Computed values

At the HISS level, an O vacancy holding two H in amorphous InGaZnO4 (cooled at 270 K/ps) (remark: a learned potential made the glass; not checked against measurements; a larger cell would probably lower r2SCAN's barrier at some sites) shows a standard deviation among sites of the lowest energy barrier for two metal-bonded hydrogen atoms to combine into H2 in a single hop (charge 0) of 0.27 eV.

At the HISS level, an O vacancy that has trapped two H in amorphous Ga–Zn oxide of composition Ga:Zn = 1:5 (remark: a learned potential made the glass; not checked against measurements) shows a site-to-site standard deviation of the lowest H hopping barrier, metal-to-metal hops, q = 0 of 0.38 eV, a standard deviation across sites of the minimum single-step activation energy for 2 M–H → M–H + OH (M = metal, q = 0) of 0.46 eV and a standard deviation among sites of the lowest energy barrier for two metal-bonded hydrogen atoms to combine into H2 in a single hop (charge 0) of 0.52 eV.

According to r2SCAN, an H at an O vacancy site in amorphous In Zn oxide with In and Zn in the atomic ratio 1:1 (remark: a learned potential made the glass; not checked against measurements; in r2SCAN it would probably ionise first at some sites) has a std. dev. over sites of the lowest single-hop barrier, H from metal to hydroxyl, charge +1 of 0.30 eV.

At the r2SCAN level, two H sitting in one O vacancy of amorphous In-Ga-Zn oxide having In:Ga:Zn = 2:3:1 (remark: a learned potential made the glass; not checked against measurements) shows a standard deviation across sites of the minimum single-step activation energy for 2 M–H → M–H + OH (M = metal, q = 0) of 0.60 eV.

At the HISS level, two H sitting in one O vacancy of amorphous In-Ga-Zn oxide having In:Ga:Zn = 3:1:2 (remark: a learned potential made the glass; not checked against measurements; in r2SCAN it would probably ionise first at some sites) shows a site-to-site standard deviation of the lowest H hopping barrier, metal-to-metal hops, q = 0 of 0.24 eV.

At the HISS level, interstitial H in a non-crystalline In-Ga-Zn mixed oxide (In:Ga:Zn = 2:1:3 by moles of metal) (remark: a learned potential made the glass; not checked against measurements; only 10 of 28 sites gave a value; in r2SCAN it would probably ionise first at some sites; a larger cell would probably lower r2SCAN's barrier at most sites) shows a std. dev. over sites of the lowest single-hop barrier, H from metal to hydroxyl, charge -1 of 0.36 eV.

According to HSE06 (relaxed in HSE06), an O vacancy holding two H in amorphous In-Ga oxide (In:Ga = 3:1) (remark: a learned potential made the glass; not checked against measurements; in r2SCAN it would probably ionise first at some sites) has a site-to-site standard deviation of the lowest H hopping barrier, metal-to-metal hops, q = 0 of 0.26 eV.

According to DD-PBE0, interstitial H in a non-crystalline In-Ga-Zn mixed oxide (In:Ga:Zn = 10:1:1 by moles of metal) (remark: a learned potential made the glass; not checked against measurements; in r2SCAN it would probably ionise first at some sites) has a site-to-site standard deviation of the lowest H hopping barrier, metal-to-metal hops, q = -1 of 0.42 eV.